Simulation summary

With transition-state theory on HSE06-D3(BJ)//r²SCAN+rVV10, we obtain for the etch step (*Si)3SiCl + H2O(g) → (*Si)2SiCl(OH) + *SiH (H2O breaking the Si-Si back bond) on slab of Si(111) whose top-layer atoms are each capped with one H (cell area 1.15 nm²) (remark: r2SCAN+rVV10 missed its lab check on barriers) a log base 10 of the number of barrier crossings per second per open site from the gas at 25 °C and 1 Torr of -29.7, a log base 10 of the number of barrier crossings per second per open site from the gas at 250 °C and 1 Torr of -16.0, a log base 10 of the number of barrier crossings per second per open site from the gas at 600 °C and 1 Torr of -8.5 and a log10(k/s⁻¹) for barrier crossing from the adsorbed state at 25 °C of -23.5.
With HSE06, we obtain for the O-site N dopant in amorphous InGaZnO (In/Ga/Zn = 1/3/2) (at the oxygen site bound to gallium at 1.82 and 1.83 Å and to zinc at 1.99 Å before defect formation) (remark: a learned potential made the glass; not checked against measurements, and a related check on crystals missed; the RPA puts such levels lower in energy; one site in one model) an Ec − ε(1-/1+) of 1.23 eV.
Calculations on the gas-phase dissociation InCl2(PH3) → InCl2 + PH3 with B2GP-PLYP-D3(BJ)//ωB97X-D3(BJ) (remark: not checked against measurements) yield a ΔE_diss(0 K) of 0.49 eV.
Calculations on interstitial Si in WO3 [P21/c] with HSE06 + a hydrogenic model with r²SCAN's band mass (remark: a lower state may be missing; the host's gap is unsure; this method missed its lab check) yield an ε(0/1+) − Ev of 3.10 eV and an Ec − ε(0/1+) of 0.01 eV.
With PW6B95-D3(BJ)//ωB97X-D3(BJ), we obtain for the insertion channel of the gas-phase SiH2 + ZnCl2 reaction leading to Zn(SiH2Cl)Cl a H(products) − H(reactants) at 298 K of -231.4 kJ mol⁻¹.
With r²SCAN+rVV10, we obtain for Hf0.5Zr0.5O2:Mg (3.12 cat%) in the monoclinic P21/c phase with compensating V_O on 1.56% of sites (epitaxially strained to the (001) plane of the polar phase at -1% biaxial strain, in its own lowest-energy orientation, single Zr16Hf15MgO63 SQS) a mean net Bader charge of Mg of 1.76 e, a mean net Bader charge of Hf of 2.71 e, a mean net Bader charge of Zr of 2.68 e and a mean net Bader charge of O of -1.35 e.
Calculations on Ca2Pd2In [C2/c, No. 15] (r2SCAN-optimized geometry with lattice parameters b < c < a) with r²SCAN + Boltzmann transport with a constant mean free path (remark: this method missed its lab check; the mean Hall coefficient's sign depends on the scattering that is assumed; the bands' parts of the mean Hall coefficient nearly cancel, so unequal scattering could change even its sign) yield an orientationally averaged weak-field ordinary Hall coefficient at 295 K of 1.04 ×10⁻¹⁰ m³/C.
With DD-r²SCAN, we obtain for P on O's site in MgO [Fm-3m] (net spin 0 μB at charge +5 and 1 μB at charge +4) (remark: it has rearranged away from the named sites; one charge is never the lowest (negative U); an unsure charge correction; the carrier changes its orbital on the way; one vibration describes it poorly; such barriers missed their lab check, and real ones can be far lower) an Eb (Marcus), electron capture, q = +5 of 0.58 eV, a classical barrier to hole trapping by the defect in charge state +4, from configuration-coordinate curves of 0.04 eV and a Marcus barrier for hole capture in charge state +4 of 0.01 eV.